Within PET-OMat-S (machine-learned potential), the (100) face of tetragonal Cs$_2$TiBrICl$_4$ (I4mm) (7.4 Å thick film) is found to have a surface energy of 0.05 J/m2.
$\mathrm{Va_{B}}^{0}$ in trigonal AlBN$_2$ (P3m1) (-1% biaxial strain in the (0001) plane, 36-atom supercell) was studied in r2SCAN meta-GGA (remark: doubtful), where its calculated widest gap near the Fermi level equals 3.304 eV.
Within DFT (PBE), the (110) face of rock-salt titanium nitride (Fm$\bar{3}$m) (6.0 Å thick film) is found to have a surface energy of 2.70 J/m2.
$\mathrm{P_{Ge}}$ (next to 1 Ge and 3 Sn) in trigonal SnSi$_2$Ge$_3$ (P3m1) (on 1 of 12 sublattice sites) was studied in DFT (PBE), where its lattice constant a equals 4.092 Å, its lattice constant c equals 10.09 Å, its mean distance from the doped site to its 4 nearest neighbours equals 2.550 Å and its change in volume per atom equals -0.780 %.
$\mathrm{Rh_{Cr}}$ in cubic Sr$_2$CrHfO$_6$ (Fm$\bar{3}$m) (on 1 of 4 sublattice sites) was studied in r2SCAN meta-GGA (remark: doubtful), where its lattice constant a equals 7.942 Å, its mean distance from the doped site to its 6 nearest neighbours equals 1.957 Å and its change in volume per atom equals 0.960 %.
$\mathrm{Bi_{Pb}}$ in tetragonal PZT 50/50 (P4mm) (on 1 of 6 sublattice sites) was studied in DFT (PBEsol), where its calculated widest gap near the Fermi level equals 2.167 eV and its calculated gap between filled and empty levels equals 0.000 eV.
Within LDA+SOC, a sheet of TiSe2 (remark: doubtful) is found to have a work function of 5.59 eV.
Within DFT (PBEsol), AgPtGa8 (C222) is found to have a volume of 17.8 Å³/atom.